GaMg2N4P (Pmn21, no. 31) by DFT-r2SCAN => calculated density 3.89 g/cm³, energy above the lowest-energy combination of other phases 34 meV per atom, E_coh per atom 4.57 eV atom⁻¹
YbAlB4 (Pbam) by DFT-r2SCAN => formation energy -0.5 eV atom⁻¹
Ba6OSi2 (P21/c, no. 14) by DFT-HSE06 => theoretical smallest direct band-gap energy E_g,dir 0.33 eV
Ga3O3N (Imm2) by DFT-r2SCAN => calculated density 6.28 g/cm³, energy above the lowest-energy combination of other phases 84 meV per atom, E_coh per atom 4.71 eV atom⁻¹
Cr2Ir (Fd-3m, no. 227), (211)-oriented surface, spin-restricted by DFT-r2SCAN => work function Φ 4.3 eV
tetragonal spinel lithium zinc niobate (P4322, no. 95) by DFT-r2SCAN => energy to create one oxygen vacancy on a crystal facet 4.71 eV
Y5Ir3 (P4/ncc) by DFT-r2SCAN => formation energy -0.8 eV atom⁻¹
Sc6Pd7Al16 (Fm-3m) by DFT-r2SCAN => B_0 123 GPa